Simulation summary

ScRhZn₄ [F-43m]; PBEsol+DMFT; maximum long-time d-shell magnetic moment in the paramagnetic phase: 0.000 Bohr magnetons; largest instantaneous d-shell magnetic moment: 1.110 Bohr magnetons
NaTl3Cu4Te2O12 [C2/m]; PBEsol+DMFT (remark: not the ground state); maximum long-time d-shell magnetic moment in the paramagnetic phase: 0.872 Bohr magnetons; largest instantaneous d-shell magnetic moment: 0.948 Bohr magnetons